the gas-phase reaction SiH2Cl2 + NH3 → SiH2Cl(NH2) + HCl was studied in transition-state theory on CCSD(T)//PBE0-D3(BJ) (remark: not checked against measurements; the barrier from the reactants' complex may be much higher), where its log10 of the rate per molecule in s⁻¹ under 100 Pa of the co-reactant (200 °C) equals -2.7, its log10 of the rate per molecule in s⁻¹ under 100 Pa of the co-reactant (300 °C) equals -1.8 and its log10 of the rate per molecule in s⁻¹ under 100 Pa of the co-reactant (400 °C) equals -1.1.

Within HSE06+D3(BJ)//r2SCAN+rVV10, a single Cu adatom on bare wurtzite ZnO(10-10) (unreacted with the surface) (remark: the same calculation in r2SCAN+rVV10 missed its lab check) is found to have a binding energy against the free atom (positive if bound) of 1.67 eV.

the Sr–Rh pair (neutral atoms, isolated) (lowest-energy spin-unrestricted solution found) was studied in scalar-relativistic r2SCAN (remark: spin-contaminated, so the true ground state's may differ), where its net number of unpaired spins (0.4 Å apart) equals 1.

Within HSE06, a vacancy of Zr in free-standing monolayer ZrNCl (β) (remark: such sites, shapes and spins missed their lab check) is found to have a net spin moment (charge +2) of 0.0 μB, a net spin moment (charge +1) of 1 μB, a net spin moment (charge 0) of 0.0 μB, a net spin moment (charge -1) of 1 μB and a net spin moment (charge -2) of 0.0 μB.

SiH₂CH₃(a) → SiHCH₃(a) + H(a) on the Si-terminated (111) face of CoSi₂ was studied in RPBE//rev-vdW-DF2, where its activation barrier from the adsorbed reactant equals 0.14 eV.

The anti-phase boundary on the (110) plane in cadmium telluride (F4̄3m) (laterally displaced from the ideal structure) was studied in PBEsol on r2SCAN geometries (remark: not checked against measurements), where its fault energy equals 891 mJ/m².

Within ωB97M(2) with measured sublimation enthalpies and rev-vdW-DF2's formation energy of the solid, the reaction 3 Ir(acac)(CO)2(g) + 10 SiH2I2(g) → Ir3Si5(s) + 3 CH3C(O)CHCCH2(g) + 5 SiI4(g) + 3/2 CO2(g) + 9/2 CO(g) + 10 H2(g) + 3/2 H2O(g) (acac: acetylacetonate) (remark: the same calculation in ωB97M-V missed its lab check) is found to have a reaction enthalpy at 298 K of 2.74 eV.

The reaction Mo(MeCp)(CO)2(NO) → O* + C8H7MoNO2* (Mo(MeCp)(CO)2(NO) = dicarbonyl(methylcyclopentadienyl)(nitrosyl)molybdenum) on clean Cu(111) surface (cell footprint 0.88 nm²) was studied in r2SCAN+rVV10 (remark: not checked against measurements), where its reaction energy (from the separated reactants to the adsorbed products, with the surface annealed) equals -2.48 eV.

Within r2SCAN+rVV10, the band of the N-H stretch of weakly hydrogen-bonded NH bonded to Hf and Si (one mode per cell) at the reacting site after the step N-H* + Hf(NMe2)4 → N-Hf(NMe2)3* + HNMe2 on β-Si₃N₄(0001) surface terminated with 6.0 NH₂ and 6.0 NH per nm² (cell covering 1.5 square nanometres) (remark: such values missed their lab check in r2SCAN+rVV10; the product may have lower forms; rough for a hydrogen-bonded group) is found to have an anharmonic wavenumber (Morse estimate) of 3364 cm-1.

Sc on Mo's site in Mo (Im-3m) was studied in PBEsol (remark: this method missed its lab check), where its isotropic principal value of the elastic dipole (positive if it expands the crystal) equals 4.5 eV.

An In atom (neighbours O at 2.05, 2.06, 2.13, 2.14 and 2.20 Å; nearest metal In at 3.20 Å; 2.44 Å from the defect) at interstitial H (charge +1; as a hydroxyl; nearest metals Ga at 2.3 Å, In at 2.4 Å, Ga at 2.5 Å, Ga at 2.8 Å and In at 3.0 Å) in In-Ga-Zn oxide (amorphous, 2:1:1 metal atomic ratio) was studied in r2SCAN (remark: not checked against measurements; a learned potential made the glass; without the cell's charged background, about 0.2 eV higher per unit of positive charge; with the core hole its sign may differ), where its initial-state In 1s binding-energy shift (relative to its element's mean in the defect-free film) equals -0.17 eV and its initial-state In 1s binding-energy shift (relative to the same atom without the defect) equals 0.56 eV.

Within HSE06, Cr on Hf's site in HfZrO4 (Cmmm) (remark: this method missed its lab check on levels) is found to have a zero phonon line (electron capture at charge 0) of 4.09 eV, a relaxation energy (electron capture at charge 0) of 1.05 eV, a mean phonon energy (electron capture at charge 0) of 81 meV, a lower bound on the Huang Rhys factor (electron capture at charge 0) of 13.0, a classical barrier to nonradiative capture (electron capture at charge 0) of 2.21 eV and an emission peak if radiative (electron capture at charge 0) of 3.04 eV.

gaseous SiH2MeCl (name: chloro(methyl)silane) was studied in ωB97M-V//ωB97X-D3(BJ) (remark: not checked against measurements), where its vertical ionization energy equals 11.15 eV and its adiabatic ionization energy equals 10.46 eV.

Within r2SCAN on HSE06 geometries, a vacant yttrium site in C-type yttrium oxide (charge -2, spin 1/2, on the Y site with 6 O at a mean 2.28 Å, about C1 symmetry, nucleus: O with 4 Y at 2.27 to 2.37 Å, 2.76 Å from the atom with the most spin) (remark: this charge is never the stable one) is found to have a quadrupole coupling eQVzz/h of ¹⁷O of -0.78 MHz and a net spin on the atom (in its Voronoi cell) of 0.062 electrons.

gaseous SiOClBr⁻ (doublet, anion of: bromochlorooxosilicon) was studied in ωB97X-D3(BJ), where its harmonic wavenumber (mode 1 of 6 in ascending order) equals 131 cm-1, its harmonic wavenumber (mode 2 of 6 in ascending order) equals 196 cm-1, its harmonic wavenumber (mode 3 of 6 in ascending order) equals 269 cm-1, its harmonic wavenumber (mode 4 of 6 in ascending order) equals 365 cm-1, its harmonic wavenumber (mode 5 of 6 in ascending order) equals 439 cm-1 and its harmonic wavenumber (mode 6 of 6 in ascending order) equals 1146 cm-1.

EtI adsorbed on Si0.5Ge0.5(100)-(2×1), with one H on each dimer atom (adsorbed without dissociation, 0.82/nm²) was studied in ωB97M-V//r2SCAN+rVV10 (remark: not checked against measurements; one random arrangement of the alloy), where its adsorption energy (negative if bound) equals -0.41 eV.